Computed values

compound	symmetry	functional	K0 [GPa]
tetragonal MgY2CrB	P4/mmm, tetragonal	PBEsol	70
hexagonal Sc5Bi3S	P6_3/mcm, hexagonal	HSE06	79
monoclinic Ba3Sr2CaO6	C2, monoclinic	MACE-MPA-0 (machine-learned potential)	68
Sr2ZnNP	P21/m	PBEsol	60
monoclinic KGeH3	P2_1/m, monoclinic	r²SCAN	13
orthorhombic LaIrZn	Imma, orthorhombic	PET-OMAD-S (machine-learned potential)	121
orthorhombic Mn2NbGe	Ama2, orthorhombic	PET-OMat-S (machine-learned potential)	118
cubic Na3TeH	Pm-3m, cubic	r²SCAN	26
antiperovskite Ba3SnO	-	PBEsol	41
tetragonal Cs2CuAuCl2Br4	I4/mmm, tetragonal	PET-MAD-S 1.6+D3(BJ) (machine-learned potential)	18
Pt2AgAuGa4	Pm	r²SCAN	117
ZrNiSi	Imm2	PET-OMat-S (machine-learned potential)	153
tetragonal ZrPd3	I4/mmm, tetragonal	EAM (force field)	160
Pb2Sn2SeTe3	C2/m	PET-MAD-S 1.6 (machine-learned potential)	41
monoclinic Al2NP	Cm, monoclinic	MACE-MPA-0+D3(BJ) (machine-learned potential)	134
monoclinic Pb5HgTe6	C2/m, monoclinic	PBEsol	45
Ti2VMo2	R-3m	MACE-MPA-0 (machine-learned potential)	158
MgPd2Cu	Fm-3m	MACE-MPA-0 (machine-learned potential)	116
tetragonal Ta5Mo2	I4/mmm, tetragonal	MACE-MPA-0 (machine-learned potential)	234
hexagonal Hf6FeAs2	P-62m, hexagonal	PET-OMat-S (machine-learned potential)	132
monoclinic LaWN2	C2/m, monoclinic	r²SCAN	199
orthorhombic Sc4Ni8Pt8ZnAu3	Fmm2, orthorhombic	PET-OMat-S (machine-learned potential)	166
rhombohedral KLi2LaI6	R3, rhombohedral	MACE-MPA-0 (machine-learned potential)	13
rhombohedral Mg3Ni2In2	R-3m, rhombohedral	PBEsol	76